formula  symmetry  case  method  remark  result
tetragonal (P42/nmc) Hf0.5Zr0.5O2 co-doped with La on 12.5% and Ti on 6.25% of the cation sites, with compensating vacancies on 3.12% of the O sites  -  zero pressure, one Hf13Zr13La4Ti2O62 SQS  PBEsol  the same calculation in r2SCAN+rVV10 missed its lab check; the tetragonal cell is distorted, and is tetragonal only on average  energy relative to the polar Pca21 phase -30.3 meV per formula unit
single Ru adatom on Cu(111) covered by one pseudomorphic Co layer  -  -  transition-state theory on RPBE with PBEsol's prefactor  not checked against measurements; the added element's arrangement is assumed; only a scale, as the barrier is under 3 kT  rate per path of hopping in the easiest direction (25 °C) 2e+11 s⁻¹; rate per path of hopping in the easiest direction (100 °C) 3.3e+11 s⁻¹; rate per path of hopping in the easiest direction (250 °C) 5.6e+11 s⁻¹; rate per path of hopping in the easiest direction (400 °C) 7.6e+11 s⁻¹
CN_ad → C_ad + N_ad on Al/Rh-terminated RhAl(110)  -  -  rev-vdW-DF2  -  C-N distance in the transition state (breaking bond) 2.05 Å; magnitude of the transition state's imaginary frequency (rigid slab) 378 cm-1; net Bader charge on the adsorbate in the transition state -1.96 e; zero-point correction to the forward barrier -0.06 eV
bare CoSi2(111) slab whose topmost trilayer is Si–Co–Si  -  As atom (bonded to 3 H, and to Co of the surface) of intact adsorbed AsH3, adsorbate coverage of 0.91 per nm²  PBEsol ΔSCF on r2SCAN+rVV10 geometries  its lab check passed, but had no case like this; its calibration, in a metal, may not carry over  core-level As 3d5/2 binding energy (from the Fermi level, calibrated to one measured line) 42.49 eV
CCHCHCHCHC adspecies on the Si termination of C54 TiSi2(111)  -  -  rev-vdW-DF2  -  shortest bond from adsorbate C to surface Si 1.85 Å; shortest bond from adsorbate C to surface Ti 2.17 Å; longest C-C bond length within the adsorbate 1.49 Å
bare RuAl(110)  -  C atom (in C10H9Co2O4; bonded to O and Co, and to 2 Ru and Al of the surface) of reacted dicobalt hexacarbonyl tert-butylacetylene (split into C10H9Co2O4 (on Al and Ru), 2 × CO (on Ru) and H (on Ru)), coverage 1.00 per nm²  r2SCAN on r2SCAN+rVV10 geometries  other products may be lower  Bader charge of C (ground state) 0.40 e; Bader charge of C (with the core hole, counting its charge) -0.26 e; adsorbate's gain of Bader electrons with the core hole (which overstates the charge transfer) 1.05
amorphous InGaZnO4 of low density (5.24 g/cm³)  -  Ga atom (neighbours O at 1.81, 1.82, 1.88 and 1.90 Å; nearest metal Zn at 3.01 Å; 2.41 Å from the defect) at interstitial H (charge +1; as a hydroxyl; nearest metals Ga at 2.4 Å, Zn at 2.7 Å, Zn at 2.9 Å, Zn at 2.9 Å and Ga at 3.1 Å)  LAK ΔSCF on r2SCAN geometries  not checked against measurements; a learned potential made the glass; without the cell's charged background, about 0.2 eV higher per unit of positive charge  core-level Ga 2p binding-energy shift (relative to its element's mean in the defect-free film) 0.18 eV
PtAl  P213, #198  freestanding 0.24 nm (100) film, 2 atomic layers, both surfaces Al/Pt-terminated and cut 0.92 Å above the next Al/Pt plane, T = 300 K, transport along the higher-conductivity in-plane <100> direction  PBEsol + non-self-consistent spin-orbit coupling on rescaled r2SCAN geometries  not checked against measurements  ballistic conductance per width (Fermi level shifted by -0.2 eV) 3.85 G₀/nm; ballistic conductance per width (Fermi level shifted by -0.1 eV) 3.93 G₀/nm; ballistic conductance per width (Fermi level shifted by +0.1 eV) 4.04 G₀/nm; ballistic conductance per width (Fermi level shifted by +0.2 eV) 4.08 G₀/nm